compound  space group  theory  net magnetization [μB/atom]
rhombohedral CrCoH6  No. 148  PBEsol+SOC  0.4